| Compound | Space group | Theory | ΔE_f [eV per atom] |
|---|---|---|---|
| Y2MnPt3Si4 | P-4m2, no. 115 | r2SCAN meta-GGA | -1.08 |
| UMn2Al10 | Cmcm, no. 63 | r2SCAN meta-GGA | -0.24 |
| Y2GaSnGe | Pmmn, no. 59 | r2SCAN meta-GGA | -0.74 |
| AgTe2O6 | P-31m, no. 162 | r2SCAN meta-GGA | -0.77 |
| CeWO5 | C2/c, no. 15 | r2SCAN meta-GGA | -2.85 |
| La4NiSn | P21/m, no. 11 | r2SCAN meta-GGA | -0.44 |
| K2NaLuP2 | Ibam, no. 72 | r²SCAN+rVV10 | -0.88 |
| Sc8SiTe4Se3 | R-3m, no. 166 | r2SCAN meta-GGA | -1.47 |